DFT results

1. O vacancy in amorphous In2O3 (in cells of 150 atoms), averaged over sites: HISS (remark: a learned potential made the glass; leaves out levels buried in the valence band, so may be too shallow; some of its traps are shallow in r2SCAN, and may ionise in a larger cell) filled Kohn-Sham defect level relative to the conduction band minimum, charge 0 -1.06 eV
2. interstitial H in amorphous In-Sn-Zn-O with an In:Sn:Zn atomic ratio of 4:1:1, averaged over sites: HSE06 (relaxed in HSE06) (remark: a learned potential made the glass; not checked against measurements; leaves out levels buried in the valence band, so may be too shallow; some of its traps are shallow in r2SCAN, and may ionise in a larger cell) filled Kohn-Sham defect level relative to the conduction band minimum, charge -1, as a hydroxyl beside two trapped electrons -0.72 eV
3. an O vacancy holding one H in amorphous In-Sc oxide (In:Sc = 5:1), mean over sites: HISS (remark: a learned potential made the glass; not checked against measurements; leaves out levels buried in the valence band, so may be too shallow; some of its traps are shallow in r2SCAN, and may ionise in a larger cell) filled Kohn-Sham defect level relative to the conduction band minimum, charge -1 -1.45 eV
4. oxygen vacancy (V_O) in amorphous indium silicon zinc oxide with In:Si:Zn = 3:1:2, averaged over sites: r2SCAN meta-GGA (remark: a learned potential made the glass; probably too shallow; leaves out levels buried in the valence band, so may be too shallow; some of its traps are shallow in r2SCAN, and may ionise in a larger cell) filled Kohn-Sham defect level relative to the conduction band minimum, charge 0 -0.67 eV
5. oxygen vacancy in amorphous In–W–O (In:W = 5:1), averaged over sites: HSE06 (relaxed in HSE06) (remark: a learned potential made the glass; probably too shallow; leaves out levels buried in the valence band, so may be too shallow) filled Kohn-Sham defect level relative to the conduction band minimum, charge 0 -1.66 eV
6. V_O filled by one H in amorphous In-Ta-O, In:Ta = 5:1, averaged over sites: HSE06 hybrid DFT (remark: a learned potential made the glass; not checked against measurements; leaves out levels buried in the valence band, so may be too shallow) filled Kohn-Sham defect level relative to the conduction band minimum, charge -1 -1.21 eV